DFT results

## lithium hafnium iridium boride (Li₃Hf₂Ir₃B) in R3m
PET-OMat-S (machine-learned potential) results
bulk modulus B: 147 GPa

## barium yttrium hafnium oxide (BaY₂HfO₆) in R32
MACE-MPA-0 (machine-learned potential) results
average volume per atom: 15.7 Å³/atom

## aluminum niobium oxide (AlNbO₄) in P2₁/c, at 3 GPa
HSE06@PBE results
theoretical band gap: 3.59 eV

## hafnium zirconium tin selenide (HfZrSnSe₆) in P3m1
GGA-PBE results
average volume per atom: 25.5 Å³/atom

## MgZnSiO₄ in Imma
rigid-ion Morse (force field) results
remark: without LO-TO splitting
highest optical phonon frequency at Γ: 885 1/cm

## Nb-Ir compound NbIr₃ in Pm3̄m, at 7.5 GPa
DFT-LDA results
elastic modulus C44: 292.8 GPa
ν (Hill average): 0.250
vL (polycrystal): 6.066 km s⁻¹
polycrystalline transverse sound velocity: 3.502 km s⁻¹
ΘD (elastic): 477.0 K

## gamma-P₃N₅, +1.2% biaxial strain in the (001) plane
GGA-PBEsol results
strain energy per atom: 4.328 meV/atom
mean biaxial stress (tension positive): 6.410 GPa

## LiAsSe₂ in C2/m, started as C2/m
PET-MAD-S 1.6 (machine-learned potential) results
formation energy per atom: -0.63 eV/atom